[r²SCAN ΔSCF on r²SCAN+rVV10 geometries] bare Cu(111) surface, Al atom (bonded to 3 H and N, and to 3 Cu of the surface) of intact adsorbed AlH3(NMe3), surface coverage 1.14 nm⁻² (remark: not checked against measurements; at best metastable, as a reacted form is lower): core-level Al 2p3/2 binding-energy shift (relative to Al bonded to 3 H and N in gaseous AlH3(NMe3), after adding the adsorbate-free surface's work function) = -0.32 eV, initial-state part of the Al 2p3/2 shift (relative to Al bonded to 3 H and N in gaseous AlH3(NMe3), after adding the adsorbate-free surface's work function) = 2.54 eV, final-state (screening) part of the Al 2p3/2 shift (relative to Al bonded to 3 H and N in gaseous AlH3(NMe3), after adding the adsorbate-free surface's work function) = -2.86 eV